Q: What does LAK give for Mg3Hg2Se5 (#119) ((001) in-plane biaxial strain of +1.5%, no out-of-plane cell relaxation)?
A: The theoretical lowest direct bandgap is 1.122 eV.